Simulation summary

β-Ga2O3 (C2/m), Cl on O's site next to N on O's site, in its lowest form at each charge by hybrid DFT (HSE06) (remark: not checked against measurements) → change in defect formation energy at -1.5% volumetric strain under hydrostatic deformation, charge state 0 214 meV, change in defect formation energy at +1.5% volumetric strain under hydrostatic deformation, charge state 0 -207 meV, ΔE$_{form}$ (-2% biaxial strain, (001) plane, q = 0) 345 meV, ΔE$_{form}$ (+2% biaxial strain, (001) plane, q = 0) -294 meV, strain-induced shift in formation energy for charge state q = 0, uniaxial stress along [100], ε = -1% 40 meV, strain-induced shift in formation energy for charge state q = 0, uniaxial stress along [100], ε = +1% -40 meV
monoclinic hafnium oxide (No. 14), vacant O site (VO), most stable configuration of each charge state by hybrid DFT (HSE06) (remark: not checked against measurements) → change in defect formation energy at -1.5% volumetric strain under hydrostatic deformation, charge state 0 -30 meV, change in defect formation energy at +1.5% volumetric strain under hydrostatic deformation, charge state 0 20 meV, ΔE$_{form}$ (-2% biaxial strain, (001) plane, q = 0) -45 meV, ΔE$_{form}$ (+2% biaxial strain, (001) plane, q = 0) -16 meV, strain-induced shift in formation energy for charge state q = 0, uniaxial stress along [100], ε = -1% -4 meV, strain-induced shift in formation energy for charge state q = 0, uniaxial stress along [100], ε = +1% 0 meV
diamond cubic silicon, Fe–Al defect pair (Fe$_{i}$–Al$_{Si}$), most stable configuration of each charge state by hybrid DFT (HSE06) → formation enthalpy change ΔH$_f$ of the defect (q = +1, E$_F$ = E$_{VBM}$) at -1.5% hydrostatic volumetric strain 106 meV, formation enthalpy change ΔH$_f$ of the defect (q = +1, E$_F$ = E$_{VBM}$) at +1.5% hydrostatic volumetric strain -103 meV, ΔE$_f$ at -2% biaxial strain in the (001) plane, lowest-energy defect orientation, q = +1, E$_F$ = E$_{VBM}$ 257 meV, ΔE$_f$ at +2% biaxial strain in the (001) plane, lowest-energy defect orientation, q = +1, E$_F$ = E$_{VBM}$ -16 meV, ΔE$_{form}$ (-1% strain, uniaxial stress ∥ [110], q = +1, E$_F$ at VBM, most stable orientation) 95 meV, ΔE$_{form}$ (+1% strain, uniaxial stress ∥ [110], q = +1, E$_F$ at VBM, most stable orientation) -17 meV
diamond-cubic germanium (No. 227), substitutional Cr impurity (CrGe), most stable configuration of each charge state by hybrid DFT (HSE06) (remark: a doubtful electronic state) → formation enthalpy change ΔH$_f$ of the defect (q = -2, E$_F$ = E$_{VBM}$) at -1.5% hydrostatic volumetric strain 54 meV
cubic yttrium oxide (No. 206), O–H defect pair (O$_{i}$–H$_{i}$), most stable configuration of each charge state by hybrid DFT (HSE06) (remark: not checked against measurements) → formation enthalpy change ΔH$_f$ of the defect (q = -1, E$_F$ = E$_{VBM}$) at -1.5% hydrostatic volumetric strain 136 meV, formation enthalpy change ΔH$_f$ of the defect (q = -1, E$_F$ = E$_{VBM}$) at +1.5% hydrostatic volumetric strain -131 meV, ΔE$_f$ at -2% biaxial strain in the (001) plane, lowest-energy defect orientation, q = -1, E$_F$ = E$_{VBM}$ 101 meV, ΔE$_f$ at +2% biaxial strain in the (001) plane, lowest-energy defect orientation, q = -1, E$_F$ = E$_{VBM}$ -319 meV, ΔE$_{form}$ (-1% strain, uniaxial stress ∥ [110], q = -1, E$_F$ at VBM, most stable orientation) 4 meV, ΔE$_{form}$ (+1% strain, uniaxial stress ∥ [110], q = -1, E$_F$ at VBM, most stable orientation) -116 meV
wurtzite AlN (P63mc), Ga on Al's site next to O on N's site, in its lowest form at each charge by hybrid DFT (HSE06) (remark: not checked against measurements) → formation enthalpy change ΔH$_f$ of the defect (q = -1, E$_F$ = E$_{VBM}$) at -1.5% hydrostatic volumetric strain 128 meV, formation enthalpy change ΔH$_f$ of the defect (q = -1, E$_F$ = E$_{VBM}$) at +1.5% hydrostatic volumetric strain -130 meV, E$_{form}$(ε$_{biax}$ = -2%) − E$_{form}$(ε$_{biax}$ = 0), (001) plane, q = -1, E$_F$ = E$_V$ 315 meV, E$_{form}$(ε$_{biax}$ = +2%) − E$_{form}$(ε$_{biax}$ = 0), (001) plane, q = -1, E$_F$ = E$_V$ -451 meV, ΔE$_{form}$ (-1% strain, uniaxial stress ∥ [100], q = -1, E$_F$ at VBM, most stable orientation) 36 meV, ΔE$_{form}$ (+1% strain, uniaxial stress ∥ [100], q = -1, E$_F$ at VBM, most stable orientation) -94 meV
alpha-quartz SiO2 (P3221), F on O's site next to interstitial F, in its lowest form at each charge by hybrid DFT (HSE06) (remark: the pair may not be bound; not checked against measurements) → formation enthalpy change ΔH$_f$ of the defect (q = -2, E$_F$ = E$_{VBM}$) at -1.5% hydrostatic volumetric strain 71 meV, formation enthalpy change ΔH$_f$ of the defect (q = -2, E$_F$ = E$_{VBM}$) at +1.5% hydrostatic volumetric strain -78 meV, E$_{form}$(ε$_{biax}$ = -2%) − E$_{form}$(ε$_{biax}$ = 0), (001) plane, q = -2, E$_F$ = E$_V$ 189 meV, E$_{form}$(ε$_{biax}$ = +2%) − E$_{form}$(ε$_{biax}$ = 0), (001) plane, q = -2, E$_F$ = E$_V$ -186 meV, ΔE$_{form}$ (-1% strain, uniaxial stress ∥ [100], q = -2, E$_F$ at VBM, most stable orientation) 38 meV, ΔE$_{form}$ (+1% strain, uniaxial stress ∥ [100], q = -2, E$_F$ at VBM, most stable orientation) -75 meV
4H-silicon carbide, substitutional Cl on the C site (ClC), most stable configuration of each charge state by hybrid DFT (HSE06) (remark: the spin is unsure; not checked against measurements) → formation enthalpy change ΔH$_f$ of the defect (q = +1, E$_F$ = E$_{VBM}$) at -1.5% hydrostatic volumetric strain 257 meV, formation enthalpy change ΔH$_f$ of the defect (q = +1, E$_F$ = E$_{VBM}$) at +1.5% hydrostatic volumetric strain -254 meV, E$_{form}$(ε$_{biax}$ = -2%) − E$_{form}$(ε$_{biax}$ = 0), (001) plane, q = +1, E$_F$ = E$_V$ 726 meV, E$_{form}$(ε$_{biax}$ = +2%) − E$_{form}$(ε$_{biax}$ = 0), (001) plane, q = +1, E$_F$ = E$_V$ -611 meV, ΔE$_{form}$ (-1% strain, uniaxial stress ∥ [100], q = +1, E$_F$ at VBM, most stable orientation) 169 meV, ΔE$_{form}$ (+1% strain, uniaxial stress ∥ [100], q = +1, E$_F$ at VBM, most stable orientation) -119 meV